DFT results

Sr2ScNbO6 (Fm-3m) / r2SCAN+D3(BJ)-ATM (remark: without LO-TO splitting) / highest-frequency Γ mode without LO–TO splitting: 868 1/cm